DFT results

Bi1 Ge1 In1 Te4 (No. 119), at 2 GPa by PET-OMAD-S (machine-learned potential) → volume 29.9 Å³/atom